Ga<sub>2</sub>Sr in P6/mmm, #191, La<sub>Sr</sub>, 1 of 8 replaced
functional: r²SCAN
cell length a: 4.304 Å
lattice constant c: 4.756 Å
mean distance between the dopant and its 12 nearest neighbours: 3.404 Å
atomic volume change ΔΩ/Ω<sub>0</sub>: -1.065 %

ZnRbBr<sub>3</sub> in P6<sub>3</sub>/mmc, #194, (10-10) surface plane, 12.7 Å thick film
functional: GGA-PBEsol
calculated band gap: 3.2 eV

GaInTe<sub>2</sub>, two-dimensional (2D) nanosheet
functional: GGA-PBEsol
remark: doubtful
electron affinity (EA): 3.9 eV

ScCl3 in R-3, sheet, 4 layers
functional: rVV10
calculated E<sub>g</sub>^dir: 3.731 eV

Ge<sub>3</sub>Sb<sub>2</sub>Se<sub>2</sub>STe<sub>3</sub> in Cm, #8
functional: r²SCAN
ΔH<sub>f</sub>: -0.1 eV atom⁻¹

MnP in Pnma, #62, (1 0 0) surface plane, 10.3 Å thick film
functional: GGA-PBE
E<sub>vac</sub> − E<sub>F</sub>: 4.6 eV

Zn<sub>2</sub>MgO<sub>3</sub> in C2/m, #12, (1 0 0) surface plane, 4.5 Å thick film
functional: LDA
surface energy per unit area: 2.2 J/m2

Sb<sub>6</sub>SSe<sub>4</sub>Te<sub>4</sub> in Cm, #8, two-dimensional (2D) nanosheet, 2-layer-thick film
functional: LDA
calculated E<sub>g</sub>^dir: 0.414 eV